Computed values

compound, case, functional, remark, electric quadrupole coupling constant C_Q of the O-17 nucleus [MHz]
glassy InGaZnO₄, "O atom (bonded to 2 In and 1 Ga; 3.22 Å from the defect) at interstitial H (charge +1; as a hydroxyl; nearest metals Zn at 2.2 Å, In at 2.5 Å, In at 2.6 Å, Ga at 2.6 Å and In at 2.7 Å)", LAK on r2SCAN geometries, such values missed their lab check; a learned potential made the glass, 4.06